Simulation summary

transition-state theory on optB88-vdW//r²SCAN+rVV10 run on pristine TiN(100), bis(tert-butylimido)bis(dimethylamido)molybdenum adsorbed on a full inhibitor layer of bis(dimethylamino)dimethylsilane (bound by SiMe2(NMe2)2 → SiC4H12N* + C2H6N*; 1.1 per nm²), 1.78 nm² cell (remark: not checked against measurements; with estimated vibrations) finished: activation energy for molecular desorption from the Arrhenius equation at 250 °C = 0.96 eV, log10 of the molecular desorption rate constant in s⁻¹ at 150 °C = 8.2, log10 of the molecular desorption rate constant in s⁻¹ at 250 °C = 10.4, log10 of the molecular desorption rate constant in s⁻¹ at 350 °C = 11.9
transition-state theory on r²SCAN+rVV10 run on clean (110) facet of W, (cyclopentadienyl)trimethoxohafnium adsorbed, 1.13 nm² cell finished: activation energy for molecular desorption from the Arrhenius equation at 250 °C = 3.77 eV, log10(ν_des / s⁻¹) for desorption of the intact molecule at 250 °C = 23.2, log10 of the molecular desorption rate constant in s⁻¹ at 150 °C = -21.8, log10 of the molecular desorption rate constant in s⁻¹ at 250 °C = -13.2, log10 of the molecular desorption rate constant in s⁻¹ at 350 °C = -7.4, log10 of the molecular desorption rate constant in s⁻¹ at 450 °C = -3.2
transition-state theory on rev-vdW-DF2//r²SCAN+rVV10 run on amorphous Ta2O5 surface with an OH density of 4.7 nm⁻², bis(ethylcyclopentadienyl)ruthenium adsorbed on a full inhibitor layer of butanethiol (bound by BuSH + OH* → C4H9S* + H2O; 3.1 per nm²), less one molecule per cell,, 1.27 nm² cell (remark: not checked against measurements; one patch of a glass that a learned potential made; the slab has a lower form; with estimated vibrations) finished: activation energy for molecular desorption from the Arrhenius equation at 250 °C = 1.14 eV, log10 of the molecular desorption rate constant in s⁻¹ at 150 °C = 4.7, log10 of the molecular desorption rate constant in s⁻¹ at 250 °C = 7.3, log10 of the molecular desorption rate constant in s⁻¹ at 350 °C = 9.0
transition-state theory on HSE06-D3(BJ)//r²SCAN+rVV10 run on hydroxylated monoclinic ZrO2(-111), with 4.5 bridging OH per nm², tricarbonyl(trimethylenemethane)ruthenium adsorbed on a full inhibitor layer of butanethiol (bound by BuSH + OH* → C4H9S* + H2O; 3.0 per nm²), 1.33 nm² cell (remark: not checked against measurements; with estimated vibrations) finished: activation energy for molecular desorption from the Arrhenius equation at 250 °C = 0.79 eV, log10 of the molecular desorption rate constant in s⁻¹ at 150 °C = 8.2, log10 of the molecular desorption rate constant in s⁻¹ at 250 °C = 10.0, log10 of the molecular desorption rate constant in s⁻¹ at 350 °C = 11.2
transition-state theory on ωB97M-V//r²SCAN+rVV10 run on (0001) surface of β-Si3N4 with 6.0 OH and 6.0 NH groups per square nanometre, bis(2,4-dimethylpentadienyl)ruthenium adsorbed, 1.50 nm² cell (remark: not checked against measurements; the slab has a lower form) finished: activation energy for molecular desorption from the Arrhenius equation at 250 °C = 0.87 eV, log10 of the molecular desorption rate constant in s⁻¹ at 150 °C = 7.4, log10 of the molecular desorption rate constant in s⁻¹ at 250 °C = 9.4, log10 of the molecular desorption rate constant in s⁻¹ at 350 °C = 10.7, log10 of the molecular desorption rate constant in s⁻¹ at 450 °C = 11.6
transition-state theory on ωB97M-V//r²SCAN+rVV10 run on methylated a-SiO2 (SiOCH model) with 2.8 Si-CH3 and 1.4 OH per nm², butanethiol adsorbed, 1.45 nm² cell (remark: not checked against measurements; one patch of a glass that a learned potential made; the slab may have a lower form) finished: activation energy for molecular desorption from the Arrhenius equation at 250 °C = 0.65 eV, log10 of the molecular desorption rate constant in s⁻¹ at 150 °C = 9.1, log10 of the molecular desorption rate constant in s⁻¹ at 250 °C = 10.6, log10 of the molecular desorption rate constant in s⁻¹ at 350 °C = 11.6, log10 of the molecular desorption rate constant in s⁻¹ at 450 °C = 12.3
transition-state theory on r²SCAN+rVV10 run on clean (0001) facet of Ru, H2 adsorbed, 1.01 nm² cell (remark: the adsorbed molecule has a nearly broken bond) finished: activation energy for molecular desorption from the Arrhenius equation at 250 °C = 0.64 eV, log10(ν_des / s⁻¹) for desorption of the intact molecule at 250 °C = 14.7, log10 of the molecular desorption rate constant in s⁻¹ at 150 °C = 7.1, log10 of the molecular desorption rate constant in s⁻¹ at 250 °C = 8.5, log10 of the molecular desorption rate constant in s⁻¹ at 350 °C = 9.5, log10 of the molecular desorption rate constant in s⁻¹ at 450 °C = 10.2
transition-state theory on rev-vdW-DF2//r²SCAN+rVV10 run on bare Mo(110), MoCl5 adsorbed on a full inhibitor layer of trimethoxy(propyl)silane (bound by Si(nPr)(OMe)3 → SiC5H13O2* + CH2O* + ½ H2; 2.0 per nm²), 1.54 nm² cell (remark: not checked against measurements; the adsorbed precursor is ionized, so this holds only at about one per cell; with estimated vibrations) finished: activation energy for molecular desorption from the Arrhenius equation at 400 °C = 1.63 eV, log10 of the molecular desorption rate constant in s⁻¹ at 250 °C = 1.1, log10 of the molecular desorption rate constant in s⁻¹ at 400 °C = 4.7, log10 of the molecular desorption rate constant in s⁻¹ at 550 °C = 6.9
transition-state theory on r²SCAN+rVV10 run on amorphous HfO2 surface with an OH density of 6.7 nm⁻², HfI4 adsorbed on a full inhibitor layer of acetic acid (bound by AcOH + OH* → C2H3O2* + H2O; 6.7 per nm²), 1.19 nm² cell (remark: not checked against measurements; one patch of a glass that a learned potential made; with estimated vibrations) finished: activation energy for molecular desorption from the Arrhenius equation at 250 °C = 1.61 eV, log10(ν_des / s⁻¹) for desorption of the intact molecule at 250 °C = 19.2, log10 of the molecular desorption rate constant in s⁻¹ at 150 °C = 0.1, log10 of the molecular desorption rate constant in s⁻¹ at 250 °C = 3.7, log10 of the molecular desorption rate constant in s⁻¹ at 350 °C = 6.2
transition-state theory on rev-vdW-DF2//r²SCAN+rVV10 run on clean (111) facet of Cu, 1,3-diisopropylimidazol-2-ylidene adsorbed, 1.48 nm² cell (remark: this method missed its lab check on desorption) finished: activation energy for molecular desorption from the Arrhenius equation at 250 °C = 1.88 eV, log10 of the molecular desorption rate constant in s⁻¹ at 150 °C = -4.5, log10 of the molecular desorption rate constant in s⁻¹ at 250 °C = -0.2, log10 of the molecular desorption rate constant in s⁻¹ at 350 °C = 2.7, log10 of the molecular desorption rate constant in s⁻¹ at 450 °C = 4.7
transition-state theory on optB88-vdW//r²SCAN+rVV10 run on amorphous Al2O3 surface with an OH density of 7.2 nm⁻², WCl5 adsorbed on a full inhibitor layer of acetic acid (bound by AcOH + OH* → C2H3O2* + H2O; 5.4 per nm²), 1.11 nm² cell (remark: not checked against measurements; one patch of a glass that a learned potential made; the reference layer relaxed to a lower form; the slab has a lower form; with estimated vibrations) finished: activation energy for molecular desorption from the Arrhenius equation at 400 °C = 1.22 eV, log10 of the molecular desorption rate constant in s⁻¹ at 250 °C = 6.3, log10 of the molecular desorption rate constant in s⁻¹ at 400 °C = 8.9, log10 of the molecular desorption rate constant in s⁻¹ at 550 °C = 10.6
transition-state theory on rev-vdW-DF2//r²SCAN+rVV10 run on bare C54-TiSi2(001), (ethylcyclopentadienyl)(pyrrolyl)ruthenium adsorbed, 1.57 nm² cell (remark: not checked against measurements; the adsorbed molecule has a nearly broken bond; the slab has a lower form) finished: activation energy for molecular desorption from the Arrhenius equation at 250 °C = 4.11 eV, log10 of the molecular desorption rate constant in s⁻¹ at 150 °C = -30.4, log10 of the molecular desorption rate constant in s⁻¹ at 250 °C = -21.0, log10 of the molecular desorption rate constant in s⁻¹ at 350 °C = -14.7, log10 of the molecular desorption rate constant in s⁻¹ at 450 °C = -10.1
transition-state theory on optB88-vdW//r²SCAN+rVV10 run on Cu2O(100) with 5.6 bridging OH/nm² (model of native copper oxide), isopropoxodimethylaluminium adsorbed, 1.43 nm² cell (remark: not checked against measurements; includes a rearrangement of the surface) finished: activation energy for molecular desorption from the Arrhenius equation at 250 °C = 1.64 eV, log10 of the molecular desorption rate constant in s⁻¹ at 150 °C = 0.5, log10 of the molecular desorption rate constant in s⁻¹ at 250 °C = 4.2, log10 of the molecular desorption rate constant in s⁻¹ at 350 °C = 6.8, log10 of the molecular desorption rate constant in s⁻¹ at 450 °C = 8.6
transition-state theory on rev-vdW-DF2//r²SCAN+rVV10 run on amorphous WO3 with 4.1 OH per nm² (a model of tungsten's native oxide), acetic acid adsorbed, 1.46 nm² cell (remark: not checked against measurements; one patch of a glass that a learned potential made) finished: activation energy for molecular desorption from the Arrhenius equation at 250 °C = 0.94 eV, log10 of the molecular desorption rate constant in s⁻¹ at 150 °C = 6.4, log10 of the molecular desorption rate constant in s⁻¹ at 250 °C = 8.6, log10 of the molecular desorption rate constant in s⁻¹ at 350 °C = 10.0, log10 of the molecular desorption rate constant in s⁻¹ at 450 °C = 11.1